Calculated properties

| Formula | System | Theory | Remark | Result |
|---|---|---|---|---|
| Si nitride Si-N bond cleavage by OH⁻ (SiF3-NHSiH3 cluster, aqueous phase) | 3 further explicit waters, etchant at 1 mol/L, an alternative to the lowest path found, associative path | LC-ωPBE-D3(BJ)/SMD//B3LYP-D4 | this method missed its lab check; ωB97M-V's Si-N barriers are far below those from measured etch rates | effective activation Gibbs energy at 25 °C (maximum rise above the lowest preceding minimum, reactants included) 62.4 kJ/mol |
| aqueous cleavage of the Si-N bond of Si(SiH3)(NH2)2-NHSiH3 (a cluster model of silicon-rich nitride) by HF | 3 further explicit waters, etchant at 1 mol/L, an alternative to the lowest path found, associative path | LC-ωPBE-D3(BJ)/SMD//B3LYP-D4 | this method missed its lab check; ωB97M-V's Si-N barriers are far below those from measured etch rates | effective activation Gibbs energy at 25 °C (maximum rise above the lowest preceding minimum, reactants included) 71.5 kJ/mol |
| aqueous oxidation of the Si-Si bond of Si(GeH3)2(OH)-SiH3 (a cluster model of SiGe) by HO2⁻ | 3 further explicit waters, etchant at 1 mol/L, multistep oxidation | PBE0-D3(BJ)/SMD//B3LYP-D4 | this method missed its lab check | effective activation Gibbs energy at 25 °C (maximum rise above the lowest preceding minimum, reactants included) 46.5 kJ/mol; log₁₀(k_TST/s⁻¹) per bond (25 °C, [etchant] = 1 M) 4.6 |
| aqueous reaction of the OH⁻ ion with Hf(OH)3-NHHf(OH)3 (a model cluster for the oxidised surface of hafnium nitride) that breaks the Hf–N bond | 3 further explicit waters, etchant at 1 mol/L, hydrolysis | ωB97M-V/C-PCM//B3LYP-D4 | this method missed its lab check; the metal has fewer neighbors than in many solids, so may react far more easily than its film; the metal may hold too few waters; ωB97M-V's barriers on metals are below measured ones; forms with a further bridge, which can be much lower, were left out | effective activation Gibbs energy at 25 °C (maximum rise above the lowest preceding minimum, reactants included) 46.2 kJ/mol; log₁₀(k_TST/s⁻¹) per bond (25 °C, [etchant] = 1 M) 4.7 |
| the aqueous cleavage of the Si-C bond of Si(OH)3-CH2OH (a cluster model of a low-k film, as made or after a plasma) by OH⁻ | 3 further explicit waters, etchant at 1 mol/L, associative path | r2SCAN-D4/SMD//B3LYP-D4 | this method missed its lab check | effective activation Gibbs energy at 25 °C (maximum rise above the lowest preceding minimum, reactants included) 117.0 kJ/mol; log₁₀(k_TST/s⁻¹) per bond (25 °C, [etchant] = 1 M) -7.7 |
| hydrolysis of the Sn–O bond in the SnO2 cluster model Sn(OH)3-OSn(OH)3 by H2O in aqueous solution | 1 further explicit water, in pure water, hydrolysis | ωB97M-V/C-PCM//B3LYP-D4 | this method missed its lab check; the metal has fewer neighbors than in many solids, so may react far more easily than its film; the metal may hold too few waters; ωB97M-V's barriers on metals are below measured ones; forms with a further bridge, which can be much lower, were left out | effective activation Gibbs energy at 25 °C (maximum rise above the lowest preceding minimum, reactants included) 43.4 kJ/mol; lg(k/s⁻¹) per bond from Eyring theory in pure H2O at 25 °C 5.2 |
| the aqueous cleavage of the Si-Si bond of SiF-Si at a corner of a ten-atom cage cut from silicon and capped with H, as on a (111) face (a cluster model of silicon) by F⁻ | 3 further explicit waters, etchant at 1 mol/L, associative path | ωB97M-V/C-PCM//B3LYP-D4 | this method missed its lab check; rough, as its top isn't a saddle; B3LYP-D4 and ωB97M-V disagree, so the saddle may be misplaced | effective activation Gibbs energy at 25 °C (maximum rise above the lowest preceding minimum, reactants included) 66.4 kJ/mol; log₁₀(k_TST/s⁻¹) per bond (25 °C, [etchant] = 1 M) 1.2 |
| HF2⁻ attack on a GeH(SiH3)F-SiH3 cluster representing SiGe with Ge–Si bond rupture in aqueous medium | 3 further explicit waters, etchant at 1 mol/L, associative path | ωB97M-V/SMD//B3LYP-D4 | this method missed its lab check; rough, as its top isn't a saddle; ωB97M-V's barriers for Ge and SiGe are far above those from measured etch rates | effective activation Gibbs energy at 25 °C (maximum rise above the lowest preceding minimum, reactants included) 142.9 kJ/mol; log₁₀(k_TST/s⁻¹) per bond (25 °C, [etchant] = 1 M) -12.2; log_10 of the per-bond second-order Eyring rate constant (M⁻¹ s⁻¹) at 25 °C in the dilute limit -12.2 |
| nucleophilic cleavage by F⁻ of the Si–N bond in the SiF3-NHSiH3 cluster model of Si3N4 in aqueous media | 3 further explicit waters, etchant at 1 mol/L, an alternative to the lowest path found, associative path | DLPNO-CCSD(T)/CBS//B3LYP-D4 plus ωB97M-V/SMD solvation | this method missed its lab check; ωB97M-V's Si-N barriers are far below those from measured etch rates | effective activation Gibbs energy at 25 °C (maximum rise above the lowest preceding minimum, reactants included) 64.9 kJ/mol |
| the aqueous cleavage of the Si-O bond of Si(OSiH3)(OH)2-OSiH3 (a cluster model of SiO2) by HF with H3O⁺ | 3 further explicit waters, etchant at 1 mol/L, its parts already together, an alternative to the lowest path found, associative path | PBE0-D3(BJ)/SMD//B3LYP-D4 | this method missed its lab check | effective activation Gibbs energy at 25 °C (maximum rise above the lowest preceding minimum, reactants included) 72.4 kJ/mol |
| H3PO4-assisted hydrolysis of the Ge–Ge bond in the germanium cluster model Ge(GeH3)(OH)2-GeH3 in aqueous solution | 3 further explicit waters, etchant at 1 mol/L, an alternative to the lowest path found, direct path with no adduct | LC-ωPBE-D3(BJ)/SMD//B3LYP-D4 | this method missed its lab check; ωB97M-V's barriers for Ge and SiGe are far above those from measured etch rates | effective activation Gibbs energy at 25 °C (maximum rise above the lowest preceding minimum, reactants included) 156.6 kJ/mol |
| F⁻-mediated splitting of SiHF2-GeH3 (SiGe model cluster) at its Si–Ge bond under aqueous conditions | 3 further explicit waters, etchant at 1 mol/L, an alternative to the lowest path found, associative path | ωB97M-V/C-PCM//B3LYP-D4 | this method missed its lab check; rough, as a constrained structure stands in for a saddle; ωB97M-V's barriers for Ge and SiGe are far above those from measured etch rates | effective activation Gibbs energy at 25 °C (maximum rise above the lowest preceding minimum, reactants included) 43.0 kJ/mol |
| Si-N bond scission by aqueous H3PO4 in Si(NHSiH3)(OH)2-NHSiH3 (a model cluster for Si3N4) | 3 further explicit waters, etchant at 1 mol/L, associative path | r2SCAN-D4/SMD//B3LYP-D4 | this method missed its lab check; ωB97M-V's Si-N barriers are far below those from measured etch rates | effective activation Gibbs energy at 25 °C (maximum rise above the lowest preceding minimum, reactants included) 36.3 kJ/mol; log₁₀(k_TST/s⁻¹) per bond (25 °C, [etchant] = 1 M) 6.4 |
| HF-mediated Ge–O cleavage of GeF3-OSiH3 in water (cluster model for the oxide of SiGe) | 3 further explicit waters, etchant at 1 mol/L, an alternative to the lowest path found, associative path | ωB97M-V/C-PCM//B3LYP-D4 | this method missed its lab check; rough, as a constrained structure stands in for a saddle | effective activation Gibbs energy at 25 °C (maximum rise above the lowest preceding minimum, reactants included) 47.2 kJ/mol |
| hydrolytic cleavage of the silicon–nitrogen bond of the SiBN model compound Si(OH)3-NHBH2 by H3O⁺ in aqueous acid | 3 further explicit waters, etchant at 1 mol/L, associative path | ωB97M-V/C-PCM//B3LYP-D4 | this method missed its lab check; probably too high, as the hydronium must stay beside the bond; ωB97M-V's Si-N barriers are far below those from measured etch rates | effective activation Gibbs energy at 25 °C (maximum rise above the lowest preceding minimum, reactants included) 88.6 kJ/mol; log₁₀(k_TST/s⁻¹) per bond (25 °C, [etchant] = 1 M) -2.7 |
| aqueous-phase reaction of HF, aided by H3O⁺, with the silicon nitride model compound Si(NHSiH3)(NH2)2-NH2 to break the Si–N bond | 3 further explicit waters, etchant at 1 mol/L, its parts already together, an alternative to the lowest path found, associative path | ωB97M-V/SMD//B3LYP-D4 | this method missed its lab check; ωB97M-V's Si-N barriers are far below those from measured etch rates | effective activation Gibbs energy at 25 °C (maximum rise above the lowest preceding minimum, reactants included) 31.0 kJ/mol |
| Si-N bond breaking by H2O (aqueous, Si3N4 cluster model Si(NH2)2F-NHSiH3) | 3 further explicit waters, in pure water, associative path | LC-ωPBE-D3(BJ)/SMD//B3LYP-D4 | this method missed its lab check; ωB97M-V's Si-N barriers are far below those from measured etch rates | effective activation Gibbs energy at 25 °C (maximum rise above the lowest preceding minimum, reactants included) 58.6 kJ/mol; lg(k/s⁻¹) per bond from Eyring theory in pure H2O at 25 °C 2.5 |
| the aqueous cleavage of the Si-N bond of Si(NH2)2(OH)-N(SiH3)2 (a cluster model of silicon nitride) by F⁻ | 3 further explicit waters, etchant at 1 mol/L, associative path | ωB97M-V/SMD//B3LYP-D4 | this method missed its lab check; ωB97M-V's Si-N barriers are far below those from measured etch rates | effective activation Gibbs energy at 25 °C (maximum rise above the lowest preceding minimum, reactants included) 86.6 kJ/mol; log₁₀(k_TST/s⁻¹) per bond (25 °C, [etchant] = 1 M) -2.4; log_10 of the per-bond second-order Eyring rate constant (M⁻¹ s⁻¹) at 25 °C in the dilute limit -2.4 |
| breaking of the Si-C bond in a cluster model of SiC or SiCO, Si(CH2SiH3)2(OH)-CH2SiH3, by H2O in the aqueous phase | 3 further explicit waters, in pure water, direct path with no adduct | ωB97M-V/SMD//B3LYP-D4 | this method missed its lab check | effective activation Gibbs energy at 25 °C (maximum rise above the lowest preceding minimum, reactants included) 183.3 kJ/mol; lg(k/s⁻¹) per bond from Eyring theory in pure H2O at 25 °C -19.3 |
| the aqueous cleavage of the Si-F bond of Si(OH)F2-F by acid hydrolysis with H3O⁺ | 3 further explicit waters, etchant at 1 mol/L, associative path | ωB97M-V/SMD//B3LYP-D4 | this method missed its lab check; probably too high, as the hydronium must stay beside the bond | effective activation Gibbs energy at 25 °C (maximum rise above the lowest preceding minimum, reactants included) 76.8 kJ/mol; log₁₀(k_TST/s⁻¹) per bond (25 °C, [etchant] = 1 M) -0.7; log_10 of the per-bond second-order Eyring rate constant (M⁻¹ s⁻¹) at 25 °C in the dilute limit -0.7 |
| the aqueous cleavage of the B-O bond of [B(OH)3-OSiH3]⁻ (a cluster model of borosilicate glass) by acid hydrolysis with H3O⁺ | 3 further explicit waters, etchant at 1 mol/L, dissociative path | ωB97M-V/C-PCM//B3LYP-D4 | this method missed its lab check | effective activation Gibbs energy at 25 °C (maximum rise above the lowest preceding minimum, reactants included) 36.2 kJ/mol; log₁₀(k_TST/s⁻¹) per bond (25 °C, [etchant] = 1 M) 6.5 |
| ethylenediamine-assisted hydrolysis of the Si–O bond in Si(OSiH3)F2-OSiH3 (SiO2 cluster model) in aqueous solution | 3 further explicit waters, etchant at 1 mol/L, associative path | PBE0-D3(BJ)/SMD//B3LYP-D4 | this method missed its lab check | effective activation Gibbs energy at 25 °C (maximum rise above the lowest preceding minimum, reactants included) 42.5 kJ/mol; log₁₀(k_TST/s⁻¹) per bond (25 °C, [etchant] = 1 M) 5.4 |
| the aqueous cleavage of the Si-O bond of SiF3-OSi(OH)F2 (a cluster model of SiO2) by F⁻ | 3 further explicit waters, etchant at 1 mol/L, associative path | r2SCAN-D4/SMD//B3LYP-D4 | this method missed its lab check | effective activation Gibbs energy at 25 °C (maximum rise above the lowest preceding minimum, reactants included) 41.2 kJ/mol; log₁₀(k_TST/s⁻¹) per bond (25 °C, [etchant] = 1 M) 5.6 |
| aqueous-phase scission of the aluminum–nitrogen bond in Al(OH)2(H2O)-NHAl(OH)2(H2O) (a molecular model for AlN) by H3PO4 | 3 further explicit waters, etchant at 1 mol/L, a path on which the metal first binds the new group | LC-ωPBE-D3(BJ)/SMD//B3LYP-D4 | this method missed its lab check; the metal has fewer neighbors than in many solids, so may react far more easily than its film; the metal may hold too few waters; ωB97M-V's barriers on metals are below measured ones; forms with a further bridge, which can be much lower, were left out | effective activation Gibbs energy at 25 °C (maximum rise above the lowest preceding minimum, reactants included) 57.2 kJ/mol; log₁₀(k_TST/s⁻¹) per bond (25 °C, [etchant] = 1 M) 2.8 |